Formula & Symmetry & Case & Functional & Remark & Result \\
\hline
monoclinic HfO2 & P21/c & Cr on Hf's site, net spin 2 μB at charge +2 and 1 μB at charge +1 & hybrid DFT (HSE06) & the same atoms are lower as another defect & ΔQ (+2/+1) 3.56 amu^½ Å; largest atomic displacement between the +2 and +1 charge states 0.26 Å \\
β-Si$_3$N$_4$ & P6$_3$/m & Sb$_{\mathrm{Si}}$, spin magnetic moments of 1 and 0 μB in charge states -2 and -3, respectively & DD-r2SCAN & it has rearranged away from the named sites & ΔQ (-2/-3) 4.45 amu^½ Å; largest atomic displacement between the -2 and -3 charge states 0.74 Å \\